With PBEsol, we obtain for Bi2Sc6Zn (P-62m, #189) a formation energy of -0.47 eV per atom.